According to RPBE//r2SCAN+rVV10, the etch step (*O)Si(CH3)3 + H2O(g) → *OH + Si(CH3)3(OH)(g) (H2O breaking the last Si-O back bond) on α-cristobalite SiO2(101) surface with 2.4 trimethylsiloxy groups/nm² and 2.4 OH/nm² (surface area of 1.63 nm² per cell) (remark: r2SCAN+rVV10 missed its lab check on barriers; a higher saddle may lie on the way) has a reaction barrier with respect to the adsorbed reactant of 1.75 eV, a transition-state energy relative to the separated reactants of 1.39 eV and a backward barrier from the adsorbed product state of 2.40 eV.
At the RPBE//r2SCAN+rVV10 level, the reaction Cl* + H* → HCl(g) (recombinative desorption; both atoms leave one Ge atom) with both atoms from the first of two neighbouring top atoms that aren't dimerised (GeH-Cl and GeH-H) on otherwise H-covered Si(001) with a (2×1) reconstruction (A = 2.36 nm² per surface cell) (remark: r2SCAN+rVV10 missed its lab check on barriers) shows a forward activation energy of 1.61 eV and a backward barrier from the adsorbed products of 0.75 eV.